First-principles data

Mo in Im-3m, (110) cleavage through a layer of substitutional S on Mo sites, 3.56 S per nm² or 1 per 4 primitive cells of the plane, neutral cell, cut between atomic planes 2.23 Å apart; PBEsol on rescaled r2SCAN geometries (remark: not checked against measurements); change in the rigid work of separation per S atom (from the pure crystal's): -2.02 eV; peak traction (in rigid separation, estimated at r2SCAN's peak opening): 32.6 GPa; relative change in the peak traction (from the pure crystal's, estimated at r2SCAN's peak opening): -19.4 %